DFT results

We ran transition-state theory on rev-vdW-DF2//r2SCAN+rVV10 on the reaction Si-H* + InCp → Si-In* + CpH (ligand exchange on a hydrogen-ended surface) on hydrogen-passivated Si(100)-2×1 surface with one H bonded to each dimer Si atom (1.18 nm² surface cell) (remark: not checked against measurements) and found that its base-10 logarithm of the forward reaction rate (s⁻¹ per vacant site) for the gaseous reactant at 1 Torr and 100 °C is -8.1, its base-10 logarithm of the forward reaction rate (s⁻¹ per vacant site) for the gaseous reactant at 1 Torr and 200 °C is -5.9, its base-10 logarithm of the forward reaction rate (s⁻¹ per vacant site) for the gaseous reactant at 1 Torr and 300 °C is -4.5, its base-10 logarithm of the forward reaction rate (s⁻¹ per vacant site) for the gaseous reactant at 1 Torr and 400 °C is -3.4, its log10 k for the surface reaction of the adsorbed reactant (k in s⁻¹, 100 °C) is -1.1 and its log10 k for the surface reaction of the adsorbed reactant (k in s⁻¹, 200 °C) is 1.8.

When the etch step (*O)2SiF2 + HF(g) → (*O)SiF3 + *OH (HF breaking the Si-O back bond; once the site has reacted with 1 HF) on amorphous SiO₂ surface with 4.1 fluorine atoms per square nanometer (Si site with initial bond lengths Si-F 1.56, 1.57 Å and Si-O 1.60, 1.60 Å, breaking the 1.60 Å bond, 1.45 nm² cell) is calculated with transition-state theory on HSE06-D3(BJ)//r2SCAN+rVV10 (remark: r2SCAN+rVV10 missed its lab check on barriers; one patch of a glass that a learned potential made; one site of one small amorphous model; the surface is metastable, as it has a lower form), the base-10 logarithm of the reaction rate in s⁻¹ per unoccupied site, starting from the gaseous reactant at 1 Torr and 25 °C is -12.5, the base-10 logarithm of the reaction rate in s⁻¹ per unoccupied site, starting from the gaseous reactant at 1 Torr and 250 °C is -6.3, the base-10 logarithm of the reaction rate in s⁻¹ per unoccupied site, starting from the gaseous reactant at 1 Torr and 600 °C is -2.9, the log₁₀ of the surface reaction rate constant k (s⁻¹) from the adsorbed state at 25 °C is -6.9, the log₁₀ of the surface reaction rate constant k (s⁻¹) from the adsorbed state at 250 °C is 1.1 and the log₁₀ of the surface reaction rate constant k (s⁻¹) from the adsorbed state at 600 °C is 5.4.